Calculated properties

| Formula | System | Theory | Remark | ¹⁷O C_Q [MHz] |
|---|---|---|---|---|
| low-density amorphous InGaZnO4 (5.24 g/cm³) | O atom (bonded to 4 In at 2.11 to 2.37 Å), pristine, quenched model 8 | HSE06 on r2SCAN geometries | such values missed their lab check; a learned potential made the glass | -1.17 |